DFT results

Compound; Space group; Theory; Atomic volume [Å³ per atom]
LiW6Ge; Pm-3; r²SCAN; 15.1